Simulation summary

HgZn2F6 (Pnnm, No. 58); HSE06 hybrid DFT; calculated direct band gap 3.88 eV
Li2Mn3CuP3 (P4/nmm), transition: Néel; r2SCAN linear response; Weiss constant θ from linear-response J_ij -3033 K
Na2MnSe2 (Ibam, No. 72); r2SCAN+rVV10; formation energy from the elements -1.17 eV/atom
CoF2 (P42/mnm); r2SCAN+U fit to orders, Monte Carlo; Néel temperature from energy mapping 28 K; vs experimental value: Néel temperature = 37.7 K (specific heat anomaly)
Sr2BN2F (P4/nmm, No. 129); r2SCAN meta-GGA; magnetic moment per atom 0.00 μB/atom
Li2ZrSb2 (P-3m1, No. 164); r2SCAN meta-GGA; formation energy from the elements -0.72 eV/atom
Ca2Hf7O16 (R-3, No. 148); DD-r2SCANH with spin-orbit coupling; excess of the smallest direct bandgap over the fundamental bandgap at the DD-r2SCANH level 0.03 eV
KPtCu (Cmcm, No. 63); r2SCAN meta-GGA; magnetic moment per atom 0.00 μB/atom
(NH4)2S4 (P21212); DD-RSH-CAM; calculated bandgap 4.80 eV
Hf3Co4Si4 (Immm, No. 71); DFT (PBE); bulk modulus B 186 GPa
RbSn (P4_2/n, No. 86); r2SCAN meta-GGA; magnetic moment per atom 0.00 μB/atom
ordered ThSe0.5S1.5 (Pmc2_1, No. 26); DD-RSH-CAM with spin-orbit coupling; calculated lowest direct band-to-band transition energy minus band gap in DD-RSH-CAM 0.00 eV
LiMnP (P4/nmm, No. 129); r2SCAN+rVV10; formation energy from the elements -0.63 eV/atom
BiGaO3 (R3c, No. 161); r2SCAN meta-GGA; theoretical density 8.95 g/cc; energy relative to competing phases 51 meV/atom; cohesive energy per atom 4.38 eV/atom
LaCo2Ga2 (I4/mmm, No. 139); r2SCAN meta-GGA; magnetic moment per atom 0.00 μB/atom
MnRuBr5 (P1, No. 1); r2SCAN+U+rVV10; magnetic moment per atom 0.00 μB/atom
Ta3Ni3B2P (P-6); DFT (PBE); formation energy from the elements -0.59 eV/atom
Ra3BaCo4O12 (P-6m2); r2SCAN+U (remark: the magnetic order is undecided); maximum magnetic moment on an individual atom 0.98 μ_B; magnetization 0.00 T; energy of the lowest non-ferromagnetic order relative to the ferromagnetic state 0.0 meV per magnetic atom
NaLiS (P4/nmm, No. 129); HSE06 hybrid DFT; calculated bandgap 4.20 eV
Ba2Hg7Te8 (P422, No. 89); r2SCAN meta-GGA; formation energy from the elements -0.63 eV/atom
CaCeRhAs2 (P6_3mc, No. 186); r2SCAN meta-GGA; bulk modulus B 79 GPa
GdTi3Te6 (R-3, No. 148); r2SCAN meta-GGA; formation energy from the elements -1.00 eV/atom
LaYSc2O6 (Pmn21); DFT (PBE); formation energy from the elements -3.51 eV/atom
LiBeBO3 (Cc, No. 9); AFQMC on cohesion (against r2SCAN); change in cohesive energy on going from DFT to auxiliary-field QMC -0.04 eV/atom
Fe2Sc2F13 (P-4); r2SCAN meta-GGA; maximum magnetic moment on an individual atom 4.05 μ_B; magnetization 0.00 T; energy of the lowest non-ferromagnetic order relative to the ferromagnetic state -2 meV per magnetic atom
Li2VCl4 (Cmmm, No. 65); DFT (PBE); theoretical density 2.49 g/cc; energy relative to competing phases 18 meV/atom; cohesive energy per atom 3.62 eV/atom
Ba2Pt4Si (I-4m2); r2SCAN meta-GGA; mean atomic volume 24.9 Å³/atom
Cu2NiO3 (C2/c, No. 15); r2SCAN meta-GGA; maximum magnetic moment on an individual atom 1.53 μ_B; magnetization 0.00 T
ordered Cs0.5Rb0.5SCN (P1, No. 1); r2SCAN meta-GGA; mean atomic volume 25.9 Å³/atom
Li2Mn3NbO8 (C2/m); r2SCAN+U; magnetic moment per atom 0.29 μB/atom
Co2RhSn2 (Pmc2_1, No. 26); r2SCAN meta-GGA; formation energy from the elements -0.05 eV/atom
LiFeF4 (Pbcn, No. 60); r2SCAN+U; maximum magnetic moment on an individual atom 4.03 μ_B; magnetization 0.00 T; energy of the lowest non-ferromagnetic order relative to the ferromagnetic state -52 meV per magnetic atom